Simulation summary

crystal & system & method & remark & result \\
\hline
a-MgSiO$_{3}$ & one H2O molecule, at one cell's bottleneck, in a ring of 1 Mg, 4 Si and 5 O atoms, centred 1.8 Å from the nearest atom of the undisturbed glass, closest contact H to O 1.57 Å, at the transition state & r²SCAN+rVV10 & a learned potential made the glass; bonds of the glass change; for the intact gas, which may also react with the glass; a lower path may be missing & guest harm. vib. freq. (highest, glass fixed) 3710 cm^-1; 2nd highest guest harmonic frequency in the frozen-host approximation 3330 cm^-1; 3rd highest harmonic frequency of the guest (host atoms fixed) 1610 cm^-1; 4th highest harmonic frequency of the guest (host atoms fixed) 950 cm^-1; 5th highest harmonic frequency of the guest (host atoms fixed) 670 cm^-1; 6th highest harmonic frequency of the guest (host atoms fixed) 590 cm^-1 \\
a-As$_{2}$Se$_{3}$ & one NH3 molecule, at one cell's lowest site, centred 1.93 Å from the nearest atom of the undisturbed glass, closest contact N to As 2.05 Å, at rest & r²SCAN+rVV10 & a learned potential made the glass; bonds of the glass change & guest harm. vib. freq. (highest, glass fixed) 3410 cm^-1; 2nd highest guest harmonic frequency in the frozen-host approximation 3280 cm^-1; 3rd highest harmonic frequency of the guest (host atoms fixed) 3190 cm^-1; 4th highest harmonic frequency of the guest (host atoms fixed) 1570 cm^-1; 5th highest harmonic frequency of the guest (host atoms fixed) 1560 cm^-1; 6th highest harmonic frequency of the guest (host atoms fixed) 1270 cm^-1 \\
a-Ga$_{2}$O$_{3}$ & one Kr atom, at one cell's lowest site, centred 0.7 Å from the nearest atom of the undisturbed glass, closest contact Kr to O 2.74 Å, at rest & r²SCAN+rVV10 & a learned potential made the glass; bonds of the glass change & guest harm. vib. freq. (highest, glass fixed) 170 cm^-1; 2nd highest guest harmonic frequency in the frozen-host approximation 140 cm^-1; 3rd highest harmonic frequency of the guest (host atoms fixed) 70 cm^-1 \\
amorphous GeS2 & one CH4 molecule, at one cell's lowest site, centred 3.81 Å from the nearest atom of the undisturbed glass, closest contact H to S 3.12 Å, at rest & r²SCAN+rVV10 & a learned potential made the glass & guest harm. vib. freq. (highest, glass fixed) 3120 cm^-1; 2nd highest guest harmonic frequency in the frozen-host approximation 3120 cm^-1; 3rd highest harmonic frequency of the guest (host atoms fixed) 3110 cm^-1; 4th highest harmonic frequency of the guest (host atoms fixed) 2990 cm^-1; 5th highest harmonic frequency of the guest (host atoms fixed) 1540 cm^-1; 6th highest harmonic frequency of the guest (host atoms fixed) 1540 cm^-1 \\